DFT results

Task: estimate the r2SCAN result for an O atom (neighbours In at 2.11 Å (which has 4 O), In at 2.14 Å (4 O), In at 2.20 Å (5 O), In at 2.32 Å (6 O); 3.58 Å from the defect) at an O vacancy holding one H (charge 0; as H on metal; the missing O was bonded to 2 In and 1 Zn; nearest metals In at 1.8 Å, In at 1.9 Å, Zn at 2.2 Å, Zn at 2.5 Å and In at 3.5 Å) in low-density amorphous structure of InGaZnO₄ at 5.24 grams per cubic centimetre (remark: not checked against measurements; a learned potential made the glass; this form is never the stable one in HSE06).
Answer: one-third of the trace of the ¹⁷O hyperfine tensor -38.8 MHz, smallest-magnitude ¹⁷O A-tensor principal component -30.7 MHz, intermediate-magnitude principal value of the ¹⁷O hyperfine tensor -30.8 MHz and ¹⁷O hyperfine principal value (largest in magnitude) -55.0 MHz

Q: What does LAK on r²SCAN geometries give for an O atom (neighbours In at 2.10 Å (which has 4 O), In at 2.20 Å (6 O), In at 2.21 Å (5 O), In at 2.29 Å (6 O); 3.2 Å from the defect) at an O vacancy (charge +1; the missing O was bonded to 3 In; nearest metals In at 1.9 Å, In at 2.1 Å, In at 2.2 Å, Zn at 3.5 Å and Zn at 3.6 Å) in amorphous In-Zn oxide (In:Zn = 2:1) (remark: not checked against measurements; a learned potential made the glass; the structure isn't a minimum in HSE06; it may ionize in a larger cell; this form is never the stable one in HSE06)?
A: The one-third of the trace of the ¹⁷O hyperfine tensor is -50.9 MHz, the smallest-magnitude ¹⁷O A-tensor principal component is -41.6 MHz, the intermediate-magnitude principal value of the ¹⁷O hyperfine tensor is -41.8 MHz and the ¹⁷O hyperfine principal value (largest in magnitude) is -69.2 MHz.

Q: What does LAK on r²SCAN geometries give for an O atom (neighbours Ga at 1.82 Å (which has 4 O), Ga at 1.86 Å (3 O), Zn at 1.97 Å (4 O); 3.42 Å from the defect) at an O vacancy holding one H (charge 0; as H on metal; the missing O was bonded to 2 Ga and 1 Zn; nearest metals Ga at 1.9 Å, Zn at 2.5 Å, Ga at 2.7 Å, Zn at 3.1 Å and Zn at 3.2 Å) in amorphous In-Ga-Zn oxide (In:Ga:Zn = 1:1:2) (remark: not checked against measurements; a learned potential made the glass; this form is never the stable one in HSE06)?
A: The one-third of the trace of the ¹⁷O hyperfine tensor is -70.9 MHz, the smallest-magnitude ¹⁷O A-tensor principal component is -58.6 MHz, the intermediate-magnitude principal value of the ¹⁷O hyperfine tensor is -58.9 MHz and the ¹⁷O hyperfine principal value (largest in magnitude) is -95.2 MHz.

Task: estimate the LAK on r²SCAN geometries result for an O atom (neighbours Ga at 1.89 Å (which has 5 O), In at 2.13 Å (5 O), In at 2.21 Å (6 O); 2.94 Å from the defect) at an O vacancy (charge +1; the missing O was bonded to 3 In and 1 Ga; nearest metals Ga at 1.8 Å, In at 2.3 Å, In at 2.6 Å, In at 2.7 Å and Ga at 3.6 Å) in amorphous In-Ga oxide (In:Ga = 1:1) (remark: not checked against measurements; a learned potential made the glass; this form is never the stable one in HSE06).
Answer: one-third of the trace of the ¹⁷O hyperfine tensor -56.7 MHz, smallest-magnitude ¹⁷O A-tensor principal component -46.3 MHz, intermediate-magnitude principal value of the ¹⁷O hyperfine tensor -47.0 MHz and ¹⁷O hyperfine principal value (largest in magnitude) -76.7 MHz

Q: What does r2SCAN give for an O atom (neighbours Ga at 1.91 Å (which has 3 O), Zn at 2.02 Å (4 O), Zn at 2.03 Å (4 O), Zn at 2.05 Å (4 O); 3.2 Å from the defect) at an O vacancy (charge +1; the missing O was bonded to 2 Ga and 1 Zn; nearest metals Ga at 1.6 Å, Zn at 1.8 Å, Ga at 2.1 Å, Zn at 3.4 Å and Zn at 3.4 Å) in non-crystalline Ga-Zn oxide of metal composition Ga:Zn = 1:5 (remark: not checked against measurements; a learned potential made the glass; this form is never the stable one in HSE06)?
A: The one-third of the trace of the ¹⁷O hyperfine tensor is -39.5 MHz, the smallest-magnitude ¹⁷O A-tensor principal component is -27.8 MHz, the intermediate-magnitude principal value of the ¹⁷O hyperfine tensor is -27.9 MHz and the ¹⁷O hyperfine principal value (largest in magnitude) is -62.8 MHz.

Task: estimate the LAK on r²SCAN geometries result for an O atom (neighbours Ga at 1.82 Å (which has 4 O), Ga at 1.85 Å (4 O), In at 2.10 Å (4 O); 2.69 Å from the defect) at an O vacancy holding one H (charge 0; as H on metal; the missing O was bonded to 1 In and 2 Ga; nearest metals Ga at 1.8 Å, In at 2.1 Å, Ga at 2.7 Å, Ga at 3.5 Å and Ga at 3.6 Å) in non-crystalline In-Ga oxide of metal composition In:Ga = 1:5 (remark: not checked against measurements; a learned potential made the glass; it may ionize in a larger cell; this form is never the stable one in HSE06).
Answer: one-third of the trace of the ¹⁷O hyperfine tensor -121 MHz, smallest-magnitude ¹⁷O A-tensor principal component -112 MHz, intermediate-magnitude principal value of the ¹⁷O hyperfine tensor -112 MHz and ¹⁷O hyperfine principal value (largest in magnitude) -137 MHz

Task: estimate the r2SCAN result for an O atom (neighbours Ga at 1.94 Å (which has 3 O), Zn at 1.98 Å (4 O), Ga at 2.08 Å (5 O), In at 2.22 Å (5 O); 2.76 Å from the defect) at an O vacancy (charge +1; the missing O was bonded to 1 Ga and 3 Zn; nearest metals Ga at 1.7 Å, Zn at 1.7 Å, Zn at 2.2 Å, Zn at 2.6 Å and Zn at 2.9 Å) in a-InGaZnO (In:Ga:Zn = 1:1:4) (remark: not checked against measurements; a learned potential made the glass; this form is never the stable one in HSE06).
Answer: one-third of the trace of the ¹⁷O hyperfine tensor -24.5 MHz, smallest-magnitude ¹⁷O A-tensor principal component -15.1 MHz, intermediate-magnitude principal value of the ¹⁷O hyperfine tensor -15.3 MHz and ¹⁷O hyperfine principal value (largest in magnitude) -42.9 MHz

Q: What does HSE06 on r²SCAN geometries give for an O atom (neighbours Zn at 1.87 Å (which has 5 O), Zn at 1.89 Å (4 O), Zn at 1.93 Å (4 O); 2.31 Å from the defect) at interstitial H (charge 0; as H on metal; nearest metals Zn at 1.8 Å, Zn at 1.9 Å, Zn at 2.8 Å, Zn at 3.1 Å and Ga at 3.3 Å) in non-crystalline Ga-Zn oxide of metal composition Ga:Zn = 2:1 (remark: a learned potential made the glass; this form is never the stable one in HSE06)?
A: The one-third of the trace of the ¹⁷O hyperfine tensor is -56.0 MHz, the smallest-magnitude ¹⁷O A-tensor principal component is -19.0 MHz, the intermediate-magnitude principal value of the ¹⁷O hyperfine tensor is -21.0 MHz and the ¹⁷O hyperfine principal value (largest in magnitude) is -127 MHz.

Q: What does HSE06 on r²SCAN geometries give for an O atom (neighbours Zn at 1.91 Å (which has 3 O), Zn at 1.93 Å (4 O), Zn at 1.98 Å (4 O), Zn at 2.02 Å (4 O); 3.24 Å from the defect) at an O vacancy (charge +1; the missing O was bonded to 4 Zn; nearest metals Zn at 1.8 Å, Zn at 2.0 Å, Zn at 2.1 Å, Ga at 2.9 Å and Zn at 3.0 Å) in non-crystalline Ga-Zn oxide of metal composition Ga:Zn = 1:2 (remark: not checked against measurements; a learned potential made the glass; this form is never the stable one in HSE06)?
A: The one-third of the trace of the ¹⁷O hyperfine tensor is -19.8 MHz, the smallest-magnitude ¹⁷O A-tensor principal component is -12.7 MHz, the intermediate-magnitude principal value of the ¹⁷O hyperfine tensor is -12.8 MHz and the ¹⁷O hyperfine principal value (largest in magnitude) is -34.0 MHz.

Q: What does HSE06 on r²SCAN geometries give for an O atom (neighbours Ga at 1.84 Å (which has 4 O), Ga at 1.86 Å (3 O), Zn at 1.94 Å (4 O); 3.36 Å from the defect) at an O vacancy holding one H (charge 0; as H on metal; the missing O was bonded to 3 Ga; nearest metals Ga at 1.7 Å, Ga at 2.2 Å, Ga at 2.3 Å, Zn at 3.2 Å and Ga at 3.5 Å) in amorphous Ga-Zn oxide (Ga:Zn = 5:1) (remark: not checked against measurements; a learned potential made the glass; this form is never the stable one in HSE06)?
A: The one-third of the trace of the ¹⁷O hyperfine tensor is -72.2 MHz, the smallest-magnitude ¹⁷O A-tensor principal component is -62.0 MHz, the intermediate-magnitude principal value of the ¹⁷O hyperfine tensor is -62.5 MHz and the ¹⁷O hyperfine principal value (largest in magnitude) is -92.2 MHz.

Task: estimate the r2SCAN result for an O atom (neighbours Ga at 1.85 Å (which has 4 O), Ga at 1.85 Å (3 O), Zn at 1.96 Å (4 O); 3.36 Å from the defect) at an O vacancy (charge +1; the missing O was bonded to 3 Ga; nearest metals Ga at 1.8 Å, Ga at 2.0 Å, Ga at 2.1 Å, Zn at 3.3 Å and Zn at 3.6 Å) in non-crystalline Ga-Zn oxide of metal composition Ga:Zn = 1:1 (remark: not checked against measurements; a learned potential made the glass; this form is never the stable one in HSE06).
Answer: one-third of the trace of the ¹⁷O hyperfine tensor -67.7 MHz, smallest-magnitude ¹⁷O A-tensor principal component -54.3 MHz, intermediate-magnitude principal value of the ¹⁷O hyperfine tensor -54.8 MHz and ¹⁷O hyperfine principal value (largest in magnitude) -94.0 MHz

Q: What does LAK on r²SCAN geometries give for an O atom (neighbours In at 2.05 Å (which has 5 O), In at 2.10 Å (5 O), In at 2.12 Å (4 O); 2.32 Å from the defect) at an O vacancy (charge +1; the missing O was bonded to 3 In; nearest metals In at 1.8 Å, In at 2.1 Å, In at 2.3 Å, In at 3.1 Å and Ga at 3.3 Å) in a-InGaZnO (In:Ga:Zn = 2:1:1) (remark: not checked against measurements; a learned potential made the glass; it may ionize in a larger cell; this form is never the stable one in HSE06)?
A: The one-third of the trace of the ¹⁷O hyperfine tensor is -88.0 MHz, the smallest-magnitude ¹⁷O A-tensor principal component is -82.0 MHz, the intermediate-magnitude principal value of the ¹⁷O hyperfine tensor is -82.0 MHz and the ¹⁷O hyperfine principal value (largest in magnitude) is -101 MHz.

Q: What does LAK on r²SCAN geometries give for an O atom (neighbours Ga at 1.82 Å (which has 4 O), Ga at 1.92 Å (5 O), Ga at 1.93 Å (6 O); 2.81 Å from the defect) at an O vacancy (charge +1; the missing O was bonded to 3 Ga; nearest metals Ga at 1.9 Å, Ga at 2.0 Å, Ga at 2.2 Å, Ga at 3.1 Å and Ga at 3.3 Å) in amorphous Ga2O3 (remark: not checked against measurements; a learned potential made the glass; this form is never the stable one in HSE06)?
A: The one-third of the trace of the ¹⁷O hyperfine tensor is -43.7 MHz, the smallest-magnitude ¹⁷O A-tensor principal component is -35.0 MHz, the intermediate-magnitude principal value of the ¹⁷O hyperfine tensor is -35.4 MHz and the ¹⁷O hyperfine principal value (largest in magnitude) is -60.9 MHz.

Task: estimate the LAK on r²SCAN geometries result for an O atom (neighbours Ga at 1.89 Å (which has 5 O), In at 2.09 Å (5 O), In at 2.16 Å (4 O); 2.68 Å from the defect) at an O vacancy (charge +1; the missing O was bonded to 1 In and 2 Ga; nearest metals In at 2.1 Å, Ga at 2.1 Å, Ga at 2.8 Å, Ga at 3.2 Å and Ga at 3.3 Å) in a-InGaZnO (In:Ga:Zn = 1:3:2) (remark: not checked against measurements; a learned potential made the glass; it may ionize in a larger cell; this form is never the stable one in HSE06).
Answer: one-third of the trace of the ¹⁷O hyperfine tensor -106 MHz, smallest-magnitude ¹⁷O A-tensor principal component -98.0 MHz, intermediate-magnitude principal value of the ¹⁷O hyperfine tensor -99.0 MHz and ¹⁷O hyperfine principal value (largest in magnitude) -121 MHz

Q: What does r2SCAN give for an O atom (neighbours Zn at 2.01 Å (which has 4 O), Zn at 2.03 Å (4 O), In at 2.20 Å (5 O), In at 2.32 Å (6 O); 3.14 Å from the defect) at an O vacancy (charge +1; the missing O was bonded to 4 Zn; nearest metals Zn at 1.9 Å, Zn at 2.1 Å, Zn at 2.3 Å, Zn at 2.4 Å and Zn at 3.4 Å) in non-crystalline In-Zn oxide of metal composition In:Zn = 1:3 (remark: not checked against measurements; a learned potential made the glass; the structure isn't a minimum in HSE06; it may ionize in a larger cell; this form is never the stable one in HSE06)?
A: The one-third of the trace of the ¹⁷O hyperfine tensor is -34.1 MHz, the smallest-magnitude ¹⁷O A-tensor principal component is -28.7 MHz, the intermediate-magnitude principal value of the ¹⁷O hyperfine tensor is -28.7 MHz and the ¹⁷O hyperfine principal value (largest in magnitude) is -44.9 MHz.

Task: estimate the LAK on r²SCAN geometries result for an O atom (neighbours Ga at 1.94 Å (which has 4 O), Ga at 2.00 Å (4 O), Ga at 2.01 Å (4 O); 1.81 Å from the defect) at an O vacancy (charge +1; the missing O was bonded to 3 Ga; nearest metals Ga at 1.8 Å, Ga at 2.0 Å, Ga at 2.2 Å, Zn at 2.9 Å and Ga at 2.9 Å) in amorphous In-Ga-Zn oxide (In:Ga:Zn = 1:4:1) (remark: not checked against measurements; a learned potential made the glass; it may ionize in a larger cell; this form is never the stable one in HSE06).
Answer: one-third of the trace of the ¹⁷O hyperfine tensor -114 MHz, smallest-magnitude ¹⁷O A-tensor principal component -107 MHz, intermediate-magnitude principal value of the ¹⁷O hyperfine tensor -107 MHz and ¹⁷O hyperfine principal value (largest in magnitude) -127 MHz

Task: estimate the r2SCAN result for an O atom (neighbours Zn at 1.95 Å (which has 5 O), In at 2.09 Å (4 O), In at 2.21 Å (6 O); 2.86 Å from the defect) at an O vacancy (charge +1; the missing O was bonded to 3 In and 1 Zn; nearest metals In at 2.2 Å, In at 2.2 Å, Zn at 2.7 Å, In at 2.8 Å and Zn at 3.7 Å) in a-InGaZnO (In:Ga:Zn = 10:1:1) (remark: not checked against measurements; a learned potential made the glass; this form is never the stable one in HSE06).
Answer: one-third of the trace of the ¹⁷O hyperfine tensor -70.0 MHz, smallest-magnitude ¹⁷O A-tensor principal component -50.0 MHz, intermediate-magnitude principal value of the ¹⁷O hyperfine tensor -52.0 MHz and ¹⁷O hyperfine principal value (largest in magnitude) -108 MHz

Task: estimate the LAK on r²SCAN geometries result for an O atom (neighbours Ga at 1.86 Å (which has 4 O), In at 2.13 Å (6 O), In at 2.18 Å (5 O); 3.17 Å from the defect) at an O vacancy (charge +1; the missing O was bonded to 1 In, 2 Ga and 1 Zn; nearest metals Ga at 1.8 Å, Ga at 2.3 Å, In at 2.3 Å, Zn at 2.8 Å and Ga at 3.4 Å) in a-InGaZnO (In:Ga:Zn = 2:3:1) (remark: not checked against measurements; a learned potential made the glass; this form is never the stable one in HSE06).
Answer: one-third of the trace of the ¹⁷O hyperfine tensor -27.5 MHz, smallest-magnitude ¹⁷O A-tensor principal component -17.8 MHz, intermediate-magnitude principal value of the ¹⁷O hyperfine tensor -18.1 MHz and ¹⁷O hyperfine principal value (largest in magnitude) -46.6 MHz

Task: estimate the LAK on r²SCAN geometries result for an O atom (neighbours Zn at 1.98 Å (which has 4 O), In at 2.06 Å (4 O), In at 2.18 Å (6 O), In at 2.20 Å (6 O); 3.22 Å from the defect) at an O vacancy (charge +1; the missing O was bonded to 3 In and 1 Zn; nearest metals Zn at 2.0 Å, In at 2.1 Å, In at 2.5 Å, In at 3.0 Å and Zn at 3.6 Å) in a-InGaZnO (In:Ga:Zn = 4:2:3) (remark: not checked against measurements; a learned potential made the glass; it may ionize in a larger cell; this form is never the stable one in HSE06).
Answer: one-third of the trace of the ¹⁷O hyperfine tensor -34.8 MHz, smallest-magnitude ¹⁷O A-tensor principal component -27.9 MHz, intermediate-magnitude principal value of the ¹⁷O hyperfine tensor -28.3 MHz and ¹⁷O hyperfine principal value (largest in magnitude) -48.2 MHz

Q: What does HSE06 on r²SCAN geometries give for an O atom (neighbours Zn at 1.96 Å (which has 3 O), Zn at 2.00 Å (3 O), Zn at 2.08 Å (4 O), In at 2.46 Å (6 O), In at 2.63 Å (6 O); 2.84 Å from the defect) with the most spin in its sphere at an O vacancy (charge +1; the missing O was bonded to 4 Zn; nearest metals Zn at 1.8 Å, Zn at 1.9 Å, Zn at 2.0 Å, Zn at 2.5 Å and Zn at 3.2 Å) in amorphous In-Zn oxide (In:Zn = 1:5) (remark: not checked against measurements; a learned potential made the glass; this form is never the stable one in HSE06)?
A: The one-third of the trace of the ¹⁷O hyperfine tensor is -58.9 MHz, the smallest-magnitude ¹⁷O A-tensor principal component is -40.8 MHz, the intermediate-magnitude principal value of the ¹⁷O hyperfine tensor is -41.0 MHz and the ¹⁷O hyperfine principal value (largest in magnitude) is -94.9 MHz.

Task: estimate the r2SCAN result for an O atom (neighbours Ga at 1.87 Å (which has 5 O), Zn at 1.94 Å (4 O), Zn at 2.02 Å (5 O), Zn at 2.33 Å (5 O); 2.52 Å from the defect) at interstitial H (charge 0; as H on metal; nearest metals Zn at 1.8 Å, Zn at 1.8 Å, Zn at 2.1 Å, Zn at 2.4 Å and Ga at 3.0 Å) in a-InGaZnO (In:Ga:Zn = 1:3:6) (remark: a learned potential made the glass; the structure isn't a minimum in HSE06; this form is never the stable one in HSE06).
Answer: one-third of the trace of the ¹⁷O hyperfine tensor -15.2 MHz, smallest-magnitude ¹⁷O A-tensor principal component 1.1 MHz, intermediate-magnitude principal value of the ¹⁷O hyperfine tensor 1.2 MHz and ¹⁷O hyperfine principal value (largest in magnitude) -47.9 MHz